Computed values

Ga1 O3 Si1 (P-31m) by r2SCAN+D3(BJ)-ATM -> mean electronic dielectric constant ε∞ 3.295, orientationally averaged refractive index in the long-wavelength limit 1.815, optical anisotropy Δn (ne − no) 0.064
C1 Ca1 Cs1 F1 O3 (P-6m2), at the lattice parameters of CsPbCO3F by DFT (LDA) -> mean electronic dielectric constant ε∞ 2.554, orientationally averaged refractive index in the long-wavelength limit 1.598, optical anisotropy Δn (ne − no) -0.120
Y2Se2S (P-1) by DFT-r2SCAN -> mean electronic dielectric constant ε∞ 5.996, orientationally averaged refractive index in the long-wavelength limit 2.449
K2SnCl2I4 (C2/m) by HLE16 (remark: doubtful) -> mean electronic dielectric constant ε∞ 3.089, orientationally averaged refractive index in the long-wavelength limit 1.758